First-principles data

With DFT-PBEsol, we obtain for HfCoNiSi₂ [I-4m2] ((001) biaxial strain, ε = -2.4%) a density of states N(E) averaged over approximately E_F ± 0.2 eV of 0.675 states/eV per atom, an energy difference ΔE with respect to the unstrained lattice of 13.83 meV per atom and a mean biaxial stress (tension positive) of -7.381 GPa.